Calculations on VW8AlSi2 (space group P42/mmc) with time-dependent r2SCAN yield a main EELS peak energy (TDDFT) of 23.6 eV. Calculations on K3AuTe2 (space group R-3c) with r2SCAN+rVV10 yield a min. optical phonon freq. (Γ point) of 40 cm-1 and a maximum zone-center phonon frequency with LO-TO splitting of 201 cm-1. Calculations on LiAu3 (space group I4/mmm) with DFT-PBEsol yield an electron-phonon resistivity at 300 K of 5 uOhm cm. With hybrid DFT (HSE06), we obtain for cesium zinc phosphate (space group Pna21) (remark: without LO-TO splitting) an ω_max(Γ) of 1152 cm-1. Calculations on yttrium carbodiimide (space group C2/m) with r2SCAN+D4 yield a mean atomic volume of 13 Å^3/atom. Calculations on TaSe2Br2 (space group C2/m) with hybrid DFT (HSE06) yield a calculated lowest direct bandgap of 1.52 eV. Calculations on strontium digallide (space group I41/amd) with DFT (r2SCAN) yield a ρ_calc of 5.00 g cm⁻³, an energy relative to competing phases of 52 meV/atom, an E_coh of 3.05 eV/atom and a DOS at the Fermi level of 0.57 per eV per atom. With DFT (r2SCAN), we obtain for LuNi (space group Pnma) a magnetization M of 0.0 μ_B/atom.